First-principles data

* GdNiSi (space group No. 109): PBEsol+SOC total magnetic moment per atom 2.4 μ_B/atom
* V3Te4 (space group C2/m): r²SCAN total magnetic moment per atom 1.0 μ_B/atom
* ScMn2Ga5 (space group I4/mmm), spins alternating (101) planes: PBEsol total magnetic moment per atom 0.0 μ_B/atom
* FeV2TeS5 (space group No. 8), fixed FeNb2TeS5 cell: r²SCAN (remark: doubtful) total magnetic moment per atom 0.2 μ_B/atom
* BaEuAg2Cu2Ge4 (space group No. 21), ε_[001] = +1%, uniaxial: HISS total magnetic moment per atom 0.7 μ_B/atom
* VMn2GaO6 (space group No. 146), (0001) plane strained biaxially by -1.6%: PBEsol total magnetic moment per atom 1.0 μ_B/atom
* Fe9Al2Pt (space group No. 164): HISS total magnetic moment per atom 2.2 μ_B/atom
* TiTaNiAl5 (space group No. 123): vdW-DF total magnetic moment per atom 0.1 μ_B/atom